tetragonal RhCuAl4 (space group I422) / PBE / calculated E_gap 0.00 eV